Computed values

- Co4NiCu (Cm): rSCAN (remark: doubtful: it includes the strain energy of another functional's geometry) ΔE_f 0.06 eV/atom
- InSe (Pnnm): PBEsol+D3(BJ) (remark: doubtful: it includes the strain energy of another functional's geometry) ΔE_f -0.45 eV/atom [experimental value: InSe (phase not stated): formation enthalpy = -28.2 kcal/mol (298 K, combustion calorimetry)]
- Ta2NbN3 (P-6): GGA-PBE (remark: doubtful: it includes the strain energy of another functional's geometry) ΔE_f -1.26 eV/atom
- Mo3VS2Te6 (Pmm2): LDA (remark: doubtful: it includes the strain energy of another functional's geometry) ΔE_f -0.45 eV/atom
- ordered CaGe0.5Sn1.5O3 (Cm): LDA (remark: doubtful: it includes the strain energy of another functional's geometry) ΔE_f -2.00 eV/atom
- TeSe5 (C2): PET-MAD-S 1.6 (machine-learned potential) ΔE_f 0.00 eV/atom
- MgGeSi2O6 (R3), 2D sheet, 1-layer-thick film: MS2 (remark: doubtful: it includes the strain energy of another functional's geometry) ΔE_f -2.26 eV/atom
- HfPt3Se8 (P2/m), 2D sheet, 1-layer-thick film: SevenNet-0 (machine-learned potential) (remark: doubtful: it includes the strain energy of another functional's geometry) ΔE_f -0.61 eV/atom
- Ti2VC3 (Immm): GGA-PBE (remark: doubtful: it includes the strain energy of another functional's geometry) ΔE_f -0.74 eV/atom
- Ni3Al5 (P4/mmm): revPBE (remark: doubtful: it includes the strain energy of another functional's geometry) ΔE_f -0.41 eV/atom
- RuNiSi2 (P2_1): MACE-MPA-0 (machine-learned potential) ΔE_f -0.57 eV/atom
- HfGeO4 (hafnium germanate) (Ima2): MACE-MPA-0+D3(BJ) (machine-learned potential) ΔE_f -2.54 eV/atom
- ordered Na0.5Li0.5AlS2 (P3m1): PBE+D3 (remark: doubtful: it includes the strain energy of another functional's geometry) ΔE_f -1.17 eV/atom
- Pd3IrCo6 (Pm): SevenNet-0 (machine-learned potential) ΔE_f 0.11 eV/atom
- Y3Ni2PdAl3 (P-6): MACE-MPA-0 (machine-learned potential) ΔE_f -0.70 eV/atom
- La2LuYO6 (Pm): LDA ΔE_f -3.90 eV/atom
- TiNiGe (Pnma): r²SCAN ΔE_f -0.71 eV/atom
- Cs2TiF6 (cesium hexafluorotitanate(IV)) (P-3m1): LDA ΔE_f -3.51 eV/atom
- NaLiGe2Si2N6 (Cm): PET-OMAD-S (machine-learned potential) ΔE_f -0.78 eV/atom
- ordered Hf0.75Zr0.25Al3 (Amm2): GGA-PBE ΔE_f -0.42 eV/atom
- Mg6CdHgF16 (C2/m): GGA-PBE (remark: doubtful: the cell isn't fully relaxed) ΔE_f -3.00 eV/atom
- In6SbP3As2 (P3m1): PET-OMAD-S+D3(BJ) (machine-learned potential) ΔE_f -0.09 eV/atom
- ordered Sb2Se1.5Te1.5 (C2/m): PET-MAD-S 1.6+D3(BJ) (machine-learned potential) ΔE_f -0.21 eV/atom
- ordered Ta0.6Nb0.4C (C2/m): revTPSS (remark: doubtful: it includes the strain energy of another functional's geometry) ΔE_f -0.72 eV/atom